Computed values

formula & space group & system & method & remark & result \\
\hline
Ni3CoSc4(110) surface & No. 123 & 4.4 Å thick film & PBEsol & - & net magnetization 0.00 μB/atom \\
B11 AgTi & - & Sb(Ti), on 1 of 16 sublattice sites & vdW-DF-cx & doubtful: it includes the strain energy of another functional's geometry & energy of substitution -0.13 eV \\